Formula; Symmetry; System; Theory; Result; experiment
CsH2I; Pmmn; Cl substituting for I, 1 in 8; HSEsol; "calculated largest energy gap near the Fermi level 5.309 eV; calculated gap between the highest occupied and lowest unoccupied levels 5.309 eV"; -
α-NiMoO4; C2/m; As substituting for Ni (site 2 of 2), 1 in 4; HSE06; "calculated largest energy gap near the Fermi level 1.635 eV; calculated gap between the highest occupied and lowest unoccupied levels 0.000 eV; total spin moment ms of the cell 5 μ_B; max. atomic spin moment ms 1.726 μ_B"; undoped NiMoO4 (C2/m): band gap = 2.2 eV